tetragonal Ga6CuCoLa2 (P4mm)
functional: r2SCAN
energy of formation: -0.6 eV per atom